Simulation summary

Compound  Space group  System  Functional  Remark  Mean electron mass [m_e]  lab value
HfSiC2  Cm  -  GLLB-SC  doubtful  0.91  -
YScInN3  P-3m1  +2% biaxial strain in the (0001) plane  DFT-PBE  -  0.33  -
Sc2InYN4 (scandium indium yttrium nitride)  P2/m  -  rev-vdW-DF2  -  0.28  -
aluminium selenide (Al2Se3)  R3  biaxially strained by +0.75% in the (0001) plane  PBE+D4  -  0.18  -
CdZn4S5 (cadmium zinc sulfide)  P3m1  biaxially strained by +1% in the (0001) plane  mBJ  -  0.38  -
Ga2BSbAs2  P3m1  -  PBEsol+SOC  -  0.19  -
Ta3VO10  Pm  at 6 GPa  DFT-PBEsol  -  0.71  -
InGaO3 (indium gallium oxide)  R-3  -  DFT (LDA)  -  0.16  -
Sc5InN6 (scandium indium nitride)  P2/m  -  DFT-PBE  -  0.28  -
wurtzite aluminum nitride  -  [0001] axis strained by +2%, remaining dimensions unchanged  PBE+D2  -  0.29  -
GeC4Si3  P3m1  under 5 GPa  DFT-PBE  -  0.50  -
GeSiO4  P63  uniaxial strain ε = +3% along [0001]  DFT-PBEsol  -  0.54  -
HfSi6C7  R3m  -  DFT-PBEsol  -  1.02  -
Zn5S4Se  I-4m2  -  DFT-PBEsol  -  0.15  -
SnSi5C6  P3m1  at 1.5 GPa  DFT-PBEsol  -  0.41  -
GaBAsP  R3m  -  rev-vdW-DF2  -  0.31  -
InAlGa2O6  R3  +3% uniaxial strain along [1-100]  DFT-PBE  -  0.22  -
Mg2GeO2S2  Cm  (001) biaxial strain, ε_∥ = +2.4%, ε_⊥ = 0  DFT-PBEsol  -  0.27  -
cadmium sulphide (CdS)  P63mc  -  DFT (LDA)  -  0.08  CdS (phase not stated): electron mass = 0.21 m_e (weighted average over directions)
InPS3  C2/m  keeping the AgPS3 lattice  mBJ  doubtful  1.65  -
AgAu3O2 (silver gold oxide)  R-3m  (0001) biaxial strain, ε_∥ = +1.5%, ε_⊥ = 0  revPBE  -  0.97  -
SnHfO4 (tin hafnium oxide)  P-421m  -  DFT-PBEsol  -  0.39  -
Cd2MgMoO6 (cadmium magnesium molybdenum oxide)  I4/m  -  DFT (LDA)  doubtful  0.34  -
Ga2ScInN4 (gallium scandium indium nitride)  P2/m  -  DFT-PBEsol  -  0.28  -